Simulation summary

| Formula | Case | Method | C-H distance at the transition state (a bond that the reaction forms) [Å] | Ga-C distance at the transition state (a bond that the reaction breaks) [Å] | In-H distance at the transition state (a bond that the reaction breaks) [Å] | Lower bound on the transition state's imaginary frequency [cm-1] |
|---|---|---|---|---|---|---|
| hydrogen-covered InN(0001) | reaction Ga(CH3)3(g) + H* → Ga(CH3)2* + CH4(g) (exchange with a surface group; the molecule's C atom bonds to the surface group's H atom, and the rest of the molecule stays on the surface) at a surface In atom, 75% H coverage of the top-layer atoms, lateral cell area 1.30 nm² | r2SCAN+rVV10 | 1.66 | 2.15 | 2.18 | 1086 |